C₁₆H₂₂O₁₄P₄Pr₂ in P1̄ by r2SCAN+rVV10 => G-modulus 16.1 GPa, elastic modulus (E) 41.9 GPa, Poisson ratio (ν) 0.30, D_calc 2.44 g cm⁻³, bulk modulus under hydrostatic loading 32.3 GPa, A_U 1.1
CrFeAs₄ in P2/m by r2SCAN => volume 16.4 A^3/atom